Simulation summary

Crystal  Symmetry  System  Method  Result
Au-Ag compound AuAg₆  R3̄  -  GGA-PBEsol  volume per atom 16.7 Å3/atom
AlGa₃N₂P₂  P3m1  neutral P vacancy (VP) (next to 3 Al and 1 Ga), +2.4% biaxial (0001) strain, 32-atom supercell, elemental reference states  PET-OMAD-S (machine-learned potential)  formation energy E_f 2.23 eV